First-principles data

## cyclo[CH(CH2CH3)CH2CH2CH2CH2] adsorbate on CsCl-type RuSi(110), Ru/Si-terminated
rev-vdW-DF2 results
max. C-C bond length (adsorbate): 1.55 angstrom
intra-adsorbate C–H bond length: 1.14 angstrom

## Si(CH3)(OC(CH3)(CHC(CH3)(O))) adsorbed on the Ru(0001) surface
rev-vdW-DF2 results
max. C-C bond length (adsorbate): 1.52 angstrom

## BHN(C(CH3)(NCH(CH3)2))(CH(CH3)2) adsorbed on Co(0001)
rev-vdW-DF2 results
max. C-C bond length (adsorbate): 1.53 angstrom

## cyclo[CH(SiCl)CHCHCHCH] adsorbed on Mo/Si-terminated tetragonal MoSi2(110)
rev-vdW-DF2 results
max. C-C bond length (adsorbate): 1.54 angstrom

## TaCp(CO)4 adsorbed on Si-terminated TaSi2(10-12)
rev-vdW-DF2 results
remark: the surface itself rearranges
max. C-C bond length (adsorbate): 1.43 angstrom
maximum C-O bond length within the adsorbate: 1.38 angstrom

## Al(CH3CH(CH2)CH3)2Br* on Al-terminated Al3Ti(110)
rev-vdW-DF2 results
remark: some starts fell apart, so it may be short-lived
max. C-C bond length (adsorbate): 1.55 angstrom

## Al(N(CH3)2)Cp adsorbed on Al/Ni-terminated NiAl(110)
rev-vdW-DF2 results
max. C-C bond length (adsorbate): 1.45 angstrom

## Hf(N(CH3)2)3Cp(NH) adsorbed on Hf/N-terminated HfN(100)
rev-vdW-DF2 results
max. C-C bond length (adsorbate): 1.42 angstrom

## Ir(C2H4)2(acac) adsorbed on Ir(211), acac: acetylacetonate
rev-vdW-DF2 results
max. C-C bond length (adsorbate): 1.51 angstrom
maximum Ir-O bond length within the adsorbate: 2.29 angstrom
maximum C-O bond length within the adsorbate: 1.38 angstrom

## SiI3N(C(CH3)(NCH(CH3)2))(CH(CH3)2) adsorbed on Si-terminated NiSi2(111)
rev-vdW-DF2 results
remark: a lower, chelated state may have been missed
max. C-C bond length (adsorbate): 1.53 angstrom
maximum C-N bond length within the adsorbate: 1.50 angstrom
intra-adsorbate N–Si bond length: 1.71 angstrom
maximum Si-I bond length within the adsorbate: 2.51 angstrom

## cyclo-[C(CH2CH3)CH2CH2CH2CH] on Si-terminated CoSi2(111)
rev-vdW-DF2 results
max. C-C bond length (adsorbate): 1.54 angstrom

## CH3CH(CH2)NC(CH3)NCH(CH3)CH3 adsorbed on Al/Co-terminated CoAl(110)
rev-vdW-DF2 results
max. C-C bond length (adsorbate): 1.55 angstrom
maximum C-N bond length within the adsorbate: 1.51 angstrom

## Ti(CH2)(CH3)Cp2 adsorbed on Si/Ti-terminated C54-TiSi2(131) (axes a < b < c)
rev-vdW-DF2 results
max. C-C bond length (adsorbate): 1.42 angstrom

## Ti(CH3CH(CH2)CH3)CpCl2 adsorbed on Al-terminated γ-TiAl(110)
rev-vdW-DF2 results
max. C-C bond length (adsorbate): 1.55 angstrom
maximum Ti-Cl bond length within the adsorbate: 2.45 angstrom

## Rh(acac)3 adsorbed on Si-precovered Rh(111) (15.9 Si/nm²), 1.57 nm² cell, acac: acetylacetonate
rev-vdW-DF2 results
max. C-C bond length (adsorbate): 1.51 angstrom
intra-adsorbate Rh–O bond length: 2.00 angstrom
intra-adsorbate C–O bond length: 1.28 angstrom

## cyclo[CH(SiH)CHCHCHCH] adsorbed on Ni/Si-terminated NiSi(010) (axes b < a < c)
rev-vdW-DF2 results
max. C-C bond length (adsorbate): 1.55 angstrom

## cyclo[CH(SiI2)CHCHCHCH] adsorbed on Si-terminated ZrSi2(021) (axes c < a < b)
rev-vdW-DF2 results
remark: some starts fell apart, so it may be short-lived
max. C-C bond length (adsorbate): 1.55 angstrom

## cyclic adsorbate cyclo[CH2CH2CH2CH2CHCH] on a Cu(111) slab
rev-vdW-DF2 results
max. C-C bond length (adsorbate): 1.53 angstrom

## cyclopentadiene (C5H6) on the mixed N/Ti termination of TiN(100)
rev-vdW-DF2 results
max. C-C bond length (adsorbate): 1.50 angstrom